First-principles data

Q: What does optB88-vdW give for TaWMo3P5 (P3m1, #156) (ε_biax = -2.4% in the (10-10) plane, all other strains zero)?
A: The density of states within about 0.2 eV of the Fermi level is 0.377 states/eV per atom.

Q: What does PBEsol give for HfSnW2N4O4 (Cm, #8)?
A: The hole mass (harmonic mean over directions) is 2.495 m_e.